First-principles data

the reaction of aqueous H2F3⁻ with the arsenic-doped oxide model cluster Si(OH)3-OAs(OH)2 that breaks the Si–O bond (3 added explicit waters, c(etchant) = 1 mol/L, along the associative path) was studied in LC-ωPBE-D3(BJ)/SMD//B3LYP-D4 (remark: this method missed its lab check; in ωB97M-V/SMD it lies below a neighboring minimum, so is no barrier from that side), where its relative Gibbs energy of TS3 (Si-O scission and H transfer, 25 °C, separated reactants = 0) equals 26.2 kJ mol⁻¹.
the reaction Ni(iPr-dad)2* → Ni(iPr-dad)* + iPr-dad* on Al/Ni-terminated NiAl(110) precovered with 4.9 C2H5 per nm² (1.64 nm² cell, iPr-dad: 1,4-diisopropyl-1,4-diazabutadiene) was studied in rev-vdW-DF2 (remark: this method missed its lab check on clean surfaces' barriers; a lower path may have been missed), where its transition-state energy relative to the adsorbed reactant equals 2.59 eV and its transition-state energy relative to the gas-phase reactant equals 1.80 eV.
Within PBE0-D3(BJ)/SMD//B3LYP-D4, the aqueous cleavage of the Si-O bond of Si(OH)-O at a corner of the cube Si8O12, whose other corners bear H (a cluster model of SiO2) by HF2⁻ (3 further explicit waters, etchant at 1 mol/L, associative path) (remark: this method missed its lab check) is found to have a relative Gibbs energy of the pre-reactive complex (25 °C, separated reactants as zero) of 15.5 kJ mol⁻¹, a G(TS1) − G(separated reactants) for Si–F formation at 25 °C of 57.1 kJ mol⁻¹, a Gibbs energy of the addition intermediate at 25 °C measured from the isolated reactants of 41.4 kJ mol⁻¹, a ΔG(TS2, Si–O cleavage + H transfer) vs. separated reactants at 25 °C of 59.7 kJ mol⁻¹ and a free energy of the product complex with respect to the isolated reactants at 25 °C of 9.4 kJ mol⁻¹.
Within HSE06 on r²SCAN geometries, an In atom (bonded to 6 O; to 5 O without the defect; 3.83 Å from the defect) at an O vacancy (charge +2; the missing O was bonded to 1 In and 2 Ga; nearest metals In at 2.0 Å, Ga at 2.3 Å, Ga at 2.5 Å, Ga at 3.5 Å and Ga at 3.7 Å) in a-In–Ga–Zn–O with cation ratio In:Ga:Zn = 2:3:1 (remark: such values missed their lab check, which had only other elements; a learned potential made the glass; includes a lasting rearrangement of the glass) is found to have a C_Q (e²qQ/h) of ¹¹⁵In of -232 MHz.
Within HSE06, Al substituting for Hf in ordered Hf0.5Zr0.5O2 (space group Pc, no. 7) (overall spin moment 2 μB when the defect charge is +1, 1 μB when it is 0) (remark: the same atoms are lower as another defect; from an extrapolated curve; such values missed their lab check) is found to have a Franck–Condon relaxation energy in charge state +1 after a vertical transition from charge state 0 of 1.04 eV and a Huang–Rhys factor for lattice relaxation after the charge-state change 0 → +1, evaluated in charge state +1 of 33.
Within r²SCAN+rVV10, the band of the Sn-O stretch of O bonded to Mo and two Sn (3 modes per cell) at the reacting site after the step MoO2Cl2 → MoO2Cl* + Cl* on clean rutile SnO2(110) (A_cell = 1.3 nm²) (remark: such values missed their lab check in r2SCAN+rVV10; the product may have lower forms; less sure, as it couples to atoms that were held) is found to have a minimum harmonic wavenumber among the band's modes of 454 cm-1, a harmonic wavenumber of the highest mode in the band of 517 cm-1, a harmonic vibrational frequency for an electric field normal to the surface of 498 cm-1 and a harmonic IR band position for light polarized parallel to the surface of 484 cm-1.
the gas-phase protolysis Al(CH3)2I + HI → Al(CH3)I2 + CH4 was studied in CCSD(T)//ωB97X-D3(BJ) (remark: the same calculation in ωB97M-V missed its lab check on activation energies; its basis overbinds saddles with such heavy atoms, so the barrier is probably too low), where its activation enthalpy at 298 K relative to the separated reactants on the singlet surface equals 14.8 kJ mol⁻¹.
Within r²SCAN, interstitial oxygen near the SiO2-on-Si0.5Ge0.5(001) interface, Si0.5Ge0.5 strained to Si (0.8 Å into Si0.5Ge0.5 from interface 2, Si coordination 2 (charge 0) and 2 (charge -2)) (remark: one site in one model; one charge is only metastable; the defect moves or rebonds away from this site; its depth differs with its charge; the same calculation in HSE06 missed its lab check) is found to have a thermodynamic charge transition level ε(-1/-2) referenced to the Si0.5Ge0.5 valence band maximum of 0.50 eV.
Er substituting for Ga in ordered Ga0.5Al0.5Sb (space group P-4m2, no. 115) (atomically ordered alloy, each species in equilibrium with its pure elemental phase) was studied in r²SCAN+rVV10 with HSE06 band edges (remark: the guest's 4f shell is frozen; not checked against measurements), where its defect formation energy with EF halfway between the VBM and CBM equals -0.19 eV and its lowest-formation-energy charge state at midgap equals 0.00 e.
Within r²SCAN+rVV10 on r²SCAN geometries, the recoil ejection of CuBr from the surface of initially bare Cu(111), then modified (added Br: 13.7 per nm²) (kick along the outward normal to the group CuBr as a whole with ligands that it shared with its neighbours, which has 3 Cu-Br and 1 Br-Cu bonds to the surface and whose Cu lies 1.39 Å below the highest atom, 0.66 nm² cell at 0 K) (remark: the same calculation in r2SCAN missed its lab check on differences between elements' cohesive energies; may be of another electronic state than r2SCAN's) is found to have a single-point removal energy of neutral CuBr with no geometry optimization of 4.14 eV.
Within HSE06, substitutional aluminum (Al_Ga) near the interface in an amorphous HfO2-on-InGa3Zn2O8 stack, both layers amorphous (0.6 Å into the amorphous InGa3Zn2O8 from interface 2, at a site bonded to 4 O, Fermi level at the VBM of amorphous InGa3Zn2O8, against fcc Al and α-Ga) (remark: one site in one model; a hybrid's energy for a metal is a doubtful reference; not checked against measurements) is found to have a defect formation energy E_f for q = 0 of -2.72 eV.
Within PBEsol, Mg randomly substituted for W in W (space group Im-3m, no. 229) (6.0 defects per 100 lattice sites) is found to have a typical Mg–Mg nearest-neighbor distance of 3.19 angstrom, a typical separation of Mg from its nearest W neighbour of 2.75 angstrom and a typical W–W nearest-neighbor distance of 2.69 angstrom.
Within transition-state theory on ωB97M-V//r²SCAN+rVV10, the ligand transfer F* + B(CH3)3 → CH3* + BF(CH3)2, which hands CH3 to a top Ga atom (originally bonded to 3 F and 2 O) on fluorinated β-Ga2O3(010) with 11.6 F/nm² (A = 1.37 nm² per surface cell) (remark: r2SCAN+rVV10 missed its lab check on barriers; the surface is metastable, as it has a lower form) is found to have a log10 of the kinetic constant in s⁻¹ for the adsorbed molecule passing over the barrier at 150 °C of 8.0, a log10 of the kinetic constant in s⁻¹ for the adsorbed molecule passing over the barrier at 250 °C of 8.8 and a log10 of the kinetic constant in s⁻¹ for the adsorbed molecule passing over the barrier at 350 °C of 9.4.
Cleavage on the (10-11) plane of LiNbO3 (space group R3c) (LiNbO3-type structure, a corrugated cut whose sides interlock by 0.60 Å, with O outermost on both sides) was studied in PBEsol on rescaled r²SCAN geometries (remark: not checked against measurements; may depend on the slab's thickness; this cut was chosen for its relaxed work, and a flat one may break fewer bonds), where its unrelaxed work of separation (both surfaces combined) equals 4.38 J m-2.
Within ωB97X-D3(BJ), the reactant complex (RC) of the protolysis WCl4F(g) + HF(g) → WCl3F2(g) + HCl(g) (doublet state) is found to have a length of the W–Cl bond that is cleaved in the reaction of 2.35 angstrom, a MBO of the W–Cl bond that breaks in the reaction of 0.94, a length of the H–F bond that is cleaved in the reaction of 0.95 angstrom, a MBO of the H–F bond that breaks in the reaction of 0.89, a distance between the W and F atoms that become bonded in the reaction of 2.39 angstrom and a Mayer bond order (MBO) of the W–F bond created during the reaction of 0.21.
Within r²SCAN, an O atom (bonded to 2 Ga and 1 Zn; 3.60 Å from the defect) at an O vacancy (charge +2; the missing O was bonded to 3 Ga; nearest metals Ga at 2.5 Å, Ga at 3.3 Å, Zn at 3.3 Å, Zn at 3.4 Å and Ga at 3.5 Å) in amorphous gallium-zinc oxide (2:1 Ga:Zn) (remark: such values missed their lab check; a learned potential made the glass; includes a lasting rearrangement of the glass) is found to have a ¹⁷O quadrupole coupling C_Q (eQV_zz/h) of 4.46 MHz and an asymmetry parameter η of the electric field gradient tensor of 0.22.
Ca substituting for Hf complexed with the Cu interstitial in monoclinic HfO2 (space group P21/c, no. 14) (charge 0, spin 1/2, about C1 symmetry, nucleus: O with 1 Cu at 1.90 Å, 2 Hf at 2.06 to 2.14 Å and 1 Ca at 2.33 Å, 1.9 Å from the atom with the most spin) was studied in HSE06, where its integrated p spin density inside the atomic PAW sphere equals 0.069 electrons.
Within PBEsol on r²SCAN geometries, an extra Ag atom in amorphous SiO2 of ordinary density, built by bond switching (mean over cells' lowest sites) (remark: not checked against measurements; the glass is a bond-switching model) is found to have a (+1/0) defect level above the top of the valence band of 3.81 eV and a (0/−1) defect level above the top of the valence band of 3.93 eV.
Within ωB97M-V//ωB97X-D3(BJ), the gas-phase reaction e + ScCl2(NiPr2) → ScCl(NiPr2) + Cl⁺ + 2e (remark: not checked against measurements) is found to have a thermodynamic threshold energy at 0 K of 18.35 eV.
The etch step *NH + HI(g) → I (held as an anion, near the surface but with no covalent bond to it) + *NH-H (HI splitting its H-I bond) on GaN(10-10) surface with one NH2 on every surface Ga atom and one H on every surface N atom (0.99 nm² slab model) was studied in HSE06-D3(BJ)//r²SCAN+rVV10 (remark: not checked against measurements; other bonds change too), where its reaction energy ΔEr (product relative to isolated reactants) equals -2.03 eV.
the reaction Hf(CH3O)(MeCp)2(CH3)* → Hf(CH3O)(MeCp)2(CH2)* + H* on Hf/N-terminated HfN(100) was studied in r²SCAN+rVV10//rev-vdW-DF2 (remark: the same calculation in rev-vdW-DF2 missed its lab check), where its transition-state energy relative to the adsorbed reactant equals 1.10 eV and its transition-state energy relative to the gas-phase reactant equals -1.75 eV.
acetic-acid-assisted hydrolysis of the Si-O bond in Si(OSiH3)3-OH, a cluster model of SiO2, in aqueous solution (3 added explicit waters, c(etchant) = 1 mol/L, along the associative path) was studied in ωB97M-V/SMD//B3LYP-D4 (remark: this method missed its lab check), where its in vacuo electronic energy contribution to the free energy of activation at 25 °C equals 0.4 kJ mol⁻¹, its continuum solvation contribution to ΔG‡ at 25 °C equals 16.1 kJ mol⁻¹, its ΔZPE‡ at 25 °C equals -4.1 kJ mol⁻¹, its thermal correction to ΔH‡ at 25 °C (ZPE not included) equals -3.6 kJ mol⁻¹ and its entropic contribution (−TΔS‡) to the Gibbs free energy of activation at 25 °C equals 64.2 kJ mol⁻¹.
The reaction Si-H + NH3 → Si-NH2 + H2 of one molecule with one Si-H bond in silicon-rich hydrogenated amorphous silicon nitride (SiN:H) with 13% H (modelled as Si52N56H16) (at one 1.48 Å bond picked as typical, with the attacked Si bonded to H at 1.48, N at 1.75, N at 1.76 and Si at 2.25 Å, and the leaving H to 1 Si) was studied in rev-vdW-DF2 on r²SCAN+rVV10 geometries (remark: barely checked against measurements; the glass is a bond-switching model; probably about 0.2 eV too low, to judge by coupled cluster on molecules), where its energy of the activated complex relative to the free gas and the bare glass equals 1.36 eV and its reaction barrier measured from the molecule's most stable state beside the bond equals 1.68 eV.
gaseous AlH2(NEtMe2) (name: (ethyldimethylamine)dihydridoaluminium) was studied in G0W0@ωB97X-D3(BJ)//ωB97X-D3(BJ) (remark: not checked against measurements), where its binding energy of the occupied level numbered 13 from the HOMO, degenerate sets counted once equals 15.0 eV, its binding energy of the occupied level numbered 14 from the HOMO, degenerate sets counted once equals 15.7 eV, its binding energy of the occupied level numbered 15 from the HOMO, degenerate sets counted once equals 16.5 eV, its binding energy of the occupied level numbered 16 from the HOMO, degenerate sets counted once equals 17.2 eV, its binding energy of the occupied level numbered 17 from the HOMO, degenerate sets counted once equals 17.6 eV and its binding energy of the occupied level numbered 18 from the HOMO, degenerate sets counted once equals 20.3 eV.
Within HISS, substitutional indium (In_Hf) near the interface in an amorphous HfO2-on-In3GaZn2O8 stack, both layers amorphous (within a-In3GaZn2O8, 0.0 Å beyond interface 1, first shell of 6 O) (remark: one site in one model; involves a charge at which the stack's own anions bond to each other; the same calculation in HSE06 missed its lab check) is found to have a (+1/-1) charge transition level above the VBM of amorphous In3GaZn2O8 of 1.63 eV.
gaseous NEt2 (name: diethylaminyl radical) was studied in binary-encounter-Bethe (BEB) theory on G0W0 levels//ωB97X-D3(BJ) (remark: not checked against measurements), where its ionization rate constant Kiz for Maxwellian electrons at Te = 2 eV equals 2.5e-16 m³/s, its ionization rate constant Kiz for Maxwellian electrons at Te = 3 eV equals 2.3e-15 m³/s, its ionization rate constant Kiz for Maxwellian electrons at Te = 5 eV equals 1.6e-14 m³/s and its ionization rate constant Kiz for Maxwellian electrons at Te = 10 eV equals 9.1e-14 m³/s.
the protonolysis reaction Mo(NH2)Cl3(g) + NH3(g) → Mo(NH2)2Cl2(g) + HCl(g) was studied in ωB97M-V//ωB97X-D3(BJ) (remark: this method missed its lab check on transition metals' reaction enthalpies), where its ΔrH(298 K) equals 52.6 kJ mol⁻¹, its free enthalpy of reaction ΔrG at 100 °C and 1 bar equals 55.2 kJ mol⁻¹, its free enthalpy of reaction ΔrG at 200 °C and 1 bar equals 55.3 kJ mol⁻¹, its free enthalpy of reaction ΔrG at 300 °C and 1 bar equals 55.1 kJ mol⁻¹ and its free enthalpy of reaction ΔrG at 400 °C and 1 bar equals 54.8 kJ mol⁻¹.
Within PBE0-D3(BJ) on r²SCAN+rVV10 geometries, one NH3 molecule in GeS2 glass (min.-energy site, 1 cell, d(center–nearest atom) = 2.55 Å in pristine glass, min. contact d(N···Ge) = 2.00 Å) (remark: not checked against measurements; a learned potential made the glass) is found to have a dissolution energy (referenced to the free gas, negative if favorable) of -2.04 eV.
the indium arsenide InAs (space group F-43m, no. 216) (under [210] uniaxial tensile stress) was studied in PBEsol (remark: the same calculation in r2SCAN missed its lab check), where its ideal tensile strength σ_ideal at the first Cauchy stress maximum equals 8.82 GPa.
Within r²SCAN on r²SCAN+rVV10 geometries, a Cl atom (bonded to In; one of 3 alike) of intact adsorbed InCl3 on Si(100)-(2×1), with one OH and one H on each dimer, and every OH on the same side of the row (coverage 0.85 per nm²) (remark: the surface is metastable, as it has a lower form; less sure, as electrons probably drifted into a level that the hole pulls down) is found to have a final-state partial charge on Cl from Bader analysis, including the charge of the core hole of 0.12 e and a change in adsorbate Bader electron population from the ground state to the core-hole state (overestimates electron transfer) of 0.17.
A surface O atom (bonded to 3 La, and to Al of the adsorbate; 0.3 Å below the adsorbate-free surface's top heavy atom) beside the adsorbed product of the step O-AlCl2* + H2O → O-AlCl(OH)* + HCl (earlier: AlCl3 monomer binds at O-H and loses Cl as HCl) on hydroxylated hexagonal La2O3(0001), with 10.0 OH per nm² (coverage 0.83 per nm²) was studied in r²SCAN ΔSCF on r²SCAN+rVV10 geometries (remark: its lab check passed, but had no case like this; one of several forms of this termination; the surface is metastable, as it has a lower form; the substrate's O line converged slowly; the product may have lower forms), where its initial-state term of ΔEB(O 1s) relative to the substrate line equals 0.01 eV.
wurtzite ZnO with 8.33% Na on the cation sublattice compensated by V_O on 4.17% of O sites (zero external stress, random alloy modelled by one Zn44Na4O46 SQS) was studied in r²SCAN+rVV10, where its mass density ρ equals 5.330 g/cm^3, its effective polar phonon frequency perpendicular to the c axis equals 390 cm-1 and its effective frequency of polar phonons polarised along c equals 375 cm-1.